At the DFT-HSE06 level, Y4CN (110) [Imma, orthorhombic] (t_film = 7.5 Å) shows a theoretical bandgap energy of 0.0 eV.
According to DFT-r2SCAN, Te_Sb in ThRhSb [F-43m, cubic] (1 in every 8 substituted) has a theoretical widest band gap in the vicinity of the Fermi level of 0.823 eV and a theoretical HOMO-LUMO gap of 0.000 eV.
At the EAM (force field) level, Co3Ag3Cu (11-20) [R3m, rhombohedral] (t_film = 5.3 Å) shows an E_surf of 1.4 J m-2.
According to r²SCAN+SOC, Y5Ge3 [Fmmm, orthorhombic] has a density of states within about 0.4 eV of the Fermi energy of 0.879 states/eV per atom.
At the vdW-DF-cx level, In_Zn in Cr4ZnC2P [P-6m2, hexagonal] (1 in every 4 substituted) (remark: doubtful: it includes the strain energy of another functional's geometry) shows a substitution energy of 0.5 eV.
According to DFT (LDA), S_Se (site 4 of 7) in NbW3Se7Te [P3m1, trigonal] (1 in every 21 substituted) has a density of states within about 0.4 eV of the Fermi energy of 0.270 states/eV per atom.
At the r²SCAN+SOC level, AuInSn [F-43m, cubic] shows a theoretical bandgap energy of 0.0 eV.
At the DFT (LDA) level, PdNi4Cu4 (110) [I4/mmm, tetragonal] (t_film = 10.7 Å) shows a vacuum work function of 5.2 eV.
At the DFT-HSE06 level, KBaBi [P63/mmc, hexagonal] shows a theoretical minimum direct band gap of 0.319 eV.
At the HSEsol level, the (100) surface of W5Mo4 [I4/mmm] (14.1 Å film) shows a density of states within about 0.2 eV of the Fermi energy of 0.632 states/eV per atom.
According to PET-MAD-S 1.6 (machine-learned potential), RbBe4As2P [C2/m, monoclinic] has a mixing energy relative to RbBe4P3 and RbBe4As3 in the R-3m structure of 0.619 meV per atom.
At the optPBE-vdW level, the (0001) surface of MnAu3 [P63/mmc] (9.4 Å film) (remark: not the ground state) shows a vacuum work function of 5.0 eV.